Simulation summary

HSE run on diamond cubic Si (Fd-3m, no. 227), manganese on a lattice site, charge -1, spin 2, about Cs symmetry, nucleus: Si with 3 Si at 2.33 to 2.36 Å and 1 Mn at 2.47 Å, 2.47 Å from the atom with the most spin (remark: may be spin-contaminated; the isotropic part lacks core polarization) finished: weakest principal silicon-29 hyperfine coupling = 37.1 MHz, ²⁹Si hyperfine parameter A_2 (principal values ordered by magnitude) = 37.4 MHz, largest-magnitude principal component of A(²⁹Si) = 58.8 MHz